First-principles data

Q: What does DFT (r2SCAN) give for Rh5CoZr6 in Immm, no. 71?
A: The first-neighbor distance r(Zr–Rh) is 2.78 Å and the first-neighbor distance r(Zr–Co) is 2.82 Å.